Simulation summary

Formula; Space group; System; Functional; Remark; Result
Bi2Mg2KRb; P4mm; cesium-on-potassium substitution (Cs_{K}), 1 in 4; DFT-HSE06; -; "computed largest gap near EF 0.879 eV; computed HOMO-LUMO energy gap ΔEHL 0.879 eV"
delafossite copper indium oxide; R-3m, rhombohedral; Er on the In site, 1-in-7 replacement; DFT-PBEsol; -; "net spin magnetization integrated over the cell 3 μ_B; largest local magnetic moment (spin contribution) 2.767 μ_B"
AlWTa2; P4/mmm; -; DFT-HSE06; -; "D(E) averaged from about 0.2 eV below to about 0.2 eV above EF 0.399 states/eV per atom; average band velocity magnitude at EF 4.196 10⁵ m/s"
Hf2TaRu; P4/mmm; (110) surface, 4.5 Å film; MS1; -; E_vac − EF 3.91 eV
Sr4GeS5; I4; -; revM11; -; "computed largest gap near EF 7.951 eV; computed HOMO-LUMO energy gap ΔEHL 7.951 eV"
MnPdP; P4/nmm; (100) surface, 9.1 Å film; optB88-vdW; -; computed energy band gap 0.00 eV
Ga2HgSe2(0 1 0); C2/m; 7.5 Å film; DFT-r2SCAN; -; electron affinity χ 3.88 eV
V2Se3; P21/m; phosphorus-on-selenium substitution (P_{Se}) (3-fold site), 1 in 18; DFT-PBEsol; -; D(E) averaged from about 0.4 eV below to about 0.4 eV above EF 0.706 states/eV per atom
Ni9Pt2Fe; P4/mmm; cobalt-on-platinum substitution (Co_{Pt}), 1 in 8; r2SCAN+rVV10; doubtful: it includes the strain energy of another functional's geometry; ΔE_sub 0.44 eV
Al8Pt23Sn; P4/mmm; -; r2SCAN+SOC; -; D(E) averaged from about 0.4 eV below to about 0.4 eV above EF 0.413 states/eV per atom
GaAl4As2Sb3; I-4m2; Zn substituting for Ga, 1 in 5; r2SCAN+SOC; doubtful: it includes the strain energy of another functional's geometry; ΔE_sub 0.59 eV
B2 AlRu; Pm-3m; indium-on-ruthenium substitution (In_{Ru}), 1 in 16; DFT-r2SCAN; -; "length of lattice vector a 3.000 angstrom; average distance from the impurity site to the 8 nearest atoms 2.753 angstrom; atomic volume change ΔΩ/Ω0 1.814 %"
MoW2NbS8; P1; bismuth-on-tungsten substitution (Bi_{W}) (site 1 of 2), 1 in 6; rVV10; -; D(E) averaged from about 0.4 eV below to about 0.4 eV above EF 0.276 states/eV per atom
AlCuTe2; -; neutral copper vacancy defect (Vac_{Cu}) in a sheet, 36-atom cell; DFT-r2SCAN; doubtful; E_vac − EF 4.88 eV
Zn2Ni3Mn(10-10); P-3m1; 10.4 Å film; MACE-MPA-0 (machine-learned potential); -; specific surface energy 1.84 J m⁻²
InNi4Pd; F-43m; gallium-on-indium substitution (Ga_{In}), 1 in 4; DFT-PBEsol; -; D(E) averaged from about 0.4 eV below to about 0.4 eV above EF 1.163 states/eV per atom